With DFT-PBEsol, we obtain for a sheet of Sb2S3 (+2.4% uniaxial strain along a shortest lattice vector) an IP of 5.83 eV. Calculations on a sheet of Hf2SnS6 with DFT (LDA) yield an IP of 6.61 eV. Calculations on a sheet of Ga4TeSeS2 (+4% biaxial strain in its plane) with PBEsol+D3(BJ) (remark: doubtful) yield an IP of 5.92 eV. With DFT-PBE, we obtain for a sheet of HfSnS4 an IP of 6.61 eV. Calculations on a sheet of As4Se3S3 (+2% uniaxial strain along a shortest lattice vector) with DFT-PBE (remark: doubtful) yield an IP of 5.39 eV. Calculations on a sheet of Hf2Sn2TeS3Se4 with DFT-PBE yield an IP of 5.85 eV. With HSEsol, we obtain for a 2D sheet of S1 Se1 W1 (remark: doubtful) an IP of 5.54 eV. Calculations on a 2D sheet of Pt2 S2 Se1 Sn1 Te3 (-1.2% uniaxial strain along the shortest lattice vector) with PBE0@PBE (remark: doubtful) yield an IP of 5.99 eV. With DFT-r2SCAN, we obtain for a 2D sheet of ordered WS₁.₅Se₀.₅ an IP of 5.73 eV. Calculations on a sheet of ZrMo2O8 with DFT (LDA) yield an IP of 8.93 eV. Calculations on a sheet of Ti2N2FBr with RPBE (remark: doubtful) yield an IP of 6.29 eV. Calculations on a sheet of Sb2SeTe2 (+3% uniaxial strain along a shortest lattice vector, other dimensions held) with DFT-PBEsol yield an IP of 4.99 eV.